Simulation summary

Q: What does DFT (r2SCAN) give for H at the fcc Ir Σ7 (321)[-111] symmetric tilt GB (solute concentration at the boundary of 1 atom/0.83 nm²) (remark: this method missed its lab check)?
A: The E_seg,min (from a bulk Ir interstitial site, negative if bound) is -0.75 eV.